Simulation summary

formula	symmetry	functional	average volume per atom [Å3/atom]
monoclinic ordered RhGe0.5Si0.5	P21/m	r2SCAN meta-GGA	14.4